According to DFT (PBEsol), the (110) surface of WCo3Al2 (P4/mmm) (5.8 Å film) has a work function φ of 4.82 eV.
According to DFT (PBEsol), neutral antisite platinum on the copper sublattice (next to 3 Cu and 5 Pt) in Y2Pt5Cu5 (Pmmm, no. 47) (supercell size: 24 atoms) has an electronic DOS in a window of about ±0.4 eV centered on the Fermi energy of 0.435 states/eV per atom.
At the vdW-DF-cx level, the (001) surface plane of ScAgSe2 (P212121, no. 19) (6.5 Å thin film) shows an electron affinity (EA) of 4.22 eV.
At the PET-OMAD-S (machine-learned potential) level, a neutral palladium vacancy in LaPdGa5 (P4/mmm, no. 123) (28-atom cell, chemical potentials of the pure elements) shows a ΔE_f of 2.54 eV.
According to HSE12, the (100) surface plane of YRh2Zn2 (P4/mbm, no. 127) (14.4 Å thin film) has a theoretical band gap of 0.00 eV.
According to HSE06 hybrid DFT, MgAu3Zn4 (C2/m, no. 12) has an electronic DOS in a window of about ±0.2 eV centered on the Fermi energy of 0.188 states/eV per atom.
At the r2SCAN meta-GGA level, a neutral chlorine vacancy in a sheet of CdCl2 (supercell size: 36 atoms) (remark: doubtful) shows an electron affinity (EA) of 4.84 eV.
At the r2SCAN+rVV10 level, a neutral gallium vacancy (site 5 of 6) in Ga6P5Sb (P3m1, no. 156) (supercell size: 48 atoms) (remark: doubtful: the moment doesn't fit the electron count, so bands are partly filled on this k-mesh) shows a net spin magnetisation per cell of 0.556 μ_B and a largest local magnetic moment (spin contribution) of 0.048 μ_B.
At the DFT (PBEsol) level, In2BiS4 (Imma, no. 74) shows a formation enthalpy of -0.44 eV atom⁻¹.
According to HSE06 hybrid DFT, a germanium dopant on a rhodium site in L10 VRh (1/16 substitution) has an electronic DOS in a window of about ±0.4 eV centered on the Fermi energy of 0.673 states/eV per atom.
According to HSE06 hybrid DFT, a titanium dopant on an iodine site (site 2 of 2) in a sheet of LiInI4O12 (1/8 substitution) (remark: doubtful) has an electron affinity (EA) of 4.54 eV.
At the r2SCAN+SOC level, the (100) surface plane of TiTaMo3 (Fmm2, no. 42) (9.5 Å thin film) shows an electronic DOS in a window of about ±0.2 eV centered on the Fermi energy of 1.074 states/eV per atom.
At the HSEsol level, SrNiCuSi (P-6m2, no. 187) shows an electronic DOS in a window of about ±0.4 eV centered on the Fermi energy of 0.390 states/eV per atom.
According to r2SCAN meta-GGA, the (010) surface plane of Cr2O3 (Immm, no. 71) (7.7 Å thin film) (remark: not the ground state) has an ionisation energy of 4.66 eV.
At the DFT (PBEsol) level, a sulfur dopant on a fluorine site in MgTl2MnF6 (Fm-3m, no. 225) (1/18 substitution) (remark: doubtful) shows a ΔE_sub of 3.99 eV.
At the HSE06 hybrid DFT level, a zirconium dopant on a niobium site in a sheet of NbSn3S8 (1/4 substitution) (remark: doubtful: it includes the strain energy of another functional's geometry) shows a ΔE_sub of -2.01 eV.
According to PET-OMAD-S (machine-learned potential), a neutral Pt-on-Cu antisite in Nb5Pt4Cu (P4/mmm) (40-atom cell, from the pure elements) has a ΔE_f of -1.53 eV.
Measurements on bulk TiCo (Pm-3m) find a band gap of 0 eV (a metal, no gap). According to HSE06 hybrid DFT, the (001) surface plane of TiCo (Cmcm, no. 63) (7.9 Å thin film) has a theoretical band gap of 0.00 eV.
At the sX-LDA level, the (001) surface of TlO4Br (Pnma) (3.8 Å film) shows an electron affinity (EA) of 3.54 eV.
At the DFT-LDA level, the (11-20) surface plane of CsYMnBr6 (P312, no. 149) (7.0 Å thin film) (remark: doubtful: it includes the strain energy of another functional's geometry) shows a surface energy σ of 0.18 J m-2.
At the HSE06 hybrid DFT level, the (010) surface plane of Ca3Al2Si2 (Immm, no. 71) (4.5 Å thin film) (remark: doubtful: it includes the strain energy of another functional's geometry) shows a surface energy σ of 0.87 J m-2.
At the PBEsol+U level, the (010) surface plane of double perovskite In2MnNiO6 (10.6 Å thin film) shows an electron affinity (EA) of 5.09 eV.
According to HSE06 hybrid DFT, the (100) surface plane of CsLi2Sb (Pmmn, no. 59) (9.5 Å thin film) has an ionisation energy of 3.62 eV.
According to PET-MAD-S 1.6+D3(BJ) (machine-learned potential), the (110) surface plane of Ba2AuP (Fm-3m, no. 225) (11.0 Å thin film) has a surface energy σ of 0.71 J m-2.
According to r2SCAN+D3(BJ), a freestanding sheet of AlAsSiS (P3m1, no. 156) (3L) (remark: doubtful) has an ionisation energy of 6.00 eV.
According to BEEF-vdW, RuNi2Cu (P4/mmm, no. 123) has an electronic DOS in a window of about ±0.2 eV centered on the Fermi energy of 1.220 states/eV per atom and an avg. Fermi velocity v_F of 2.418 10⁵ m/s.
According to HISS, a (110) surface slab of Co2PtAl3 (about 8 Å thick, orientation given in the ordered crystal's axes, with ruthenium in place of the outermost aluminum) has a total magnetic moment per atom of 1.08 μB per atom.
According to r2SCAN meta-GGA, CoNiCu2 (P-6m2) has an atomic volume of 11.1 Å³ per atom.
At the SevenNet-l3i5 (machine-learned potential) level, YTiCu6 (Pmm2) shows a formation enthalpy of -0.14 eV atom⁻¹.
At the DFT-LDA level, the (11-20) surface plane of UPt (R-3m, no. 166) (7.1 Å thin film) shows a surface energy σ of 2.06 J m-2.
At the r2SCAN meta-GGA level, a neutral Li vacancy in LiCuAl2Se4 (I-42m) (32-atom cell) shows an average outward displacement of the defect's nearest neighbors of -0.111 Å and a maximum host-atom displacement of 0.111 Å.
According to HSE06 hybrid DFT, the (110) surface plane of Ru2CoCuAl2 (P4/mmm, no. 123) (6.1 Å thin film) (remark: doubtful) has an electronic DOS in a window of about ±0.2 eV centered on the Fermi energy of 0.269 states/eV per atom.